First-principles data

When Sr$_4$V$_4$O$_{11}$ (space group C2/c) is calculated with HSE06, the maximum local magnetic moment is 1.48 μB, the saturation magnetisation μ_0M_s is 0.00 T and the energy gain of the FM state over the most stable alternative spin configuration is -5 meV per magnetic atom.
When In4SeS5 (space group Pmmn) is calculated with r2SCANh, the calculated direct gap E$_g$^dir is 1.39 eV, the calculated fundamental gap including spin–orbit effects is 1.39 eV, the calculated density is 4.717 g/cc and the decomposition energy (negative if stable) is 69 meV/atom.
We ran r2SCAN+D4 on C$_{16}$H$_{10}$N$_2$ (space group P2$_1$/c) and found that its formation energy per atom is 0.24 eV/atom.
We ran r2SCAN on ZnBe$_2$Te$_3$ (space group Imm2) and found that its magnetization M is 0.00 μB per atom.